FeCo2 (R3m), +1.5% biaxial strain in the (10-10) plane / DFT (PBEsol) / volume per atom 11.2 A^3/atom
BiGaPAs (Pmm2) / PET-MAD-S 1.6 (machine-learned potential) / volume per atom 27.6 A^3/atom